DFT results

Q: What does DFT-PBEsol give for In2S2Te [I41md]?
A: The volume is 31 Å³/atom.

Task: estimate the TPSS result for Hf4RhCd [P4/mmm].
Answer: volume 20 Å³/atom

Task: estimate the DFT (LDA) result for ordered Ta0.5Nb0.5Ru2Pt [No. 139].
Answer: volume 14 Å³/atom

Q: What does DFT-r2SCAN give for ordered In0.5Al0.5P0.25Sb0.75 [No. 160]?
A: The volume is 30 Å³/atom.

Task: estimate the B3PW91 result for Li2MgGeSe2S2 [No. 5].
Answer: volume 23 Å³/atom

Q: What does PET-OMat-S (machine-learned potential) give for Ti2VSn [P4/mmm]?
A: The volume is 17 Å³/atom.

Task: estimate the r2SCAN+D3(BJ) result for SiH3Br [No. 36] (under an applied pressure of 3 GPa).
Answer: volume 14 Å³/atom

Task: estimate the HSE06+D3(BJ) result for PtTiNb2S8 [P3m1] (+1.2% biaxial strain in the (0001) plane).
Answer: volume 18 Å³/atom

Task: estimate the AM05 result for ZrRu6P4 [P-6m2].
Answer: volume 13 Å³/atom

Task: estimate the DFT (LDA) result for MgBi4O8 [No. 2].
Answer: volume 15 Å³/atom

Task: estimate the LAK result for PbAl2HfSe6 [R-3].
Answer: volume 28 Å³/atom

Task: estimate the PET-OMAD-S (machine-learned potential) result for YSbO4 [No. 65].
Answer: volume 13 Å³/atom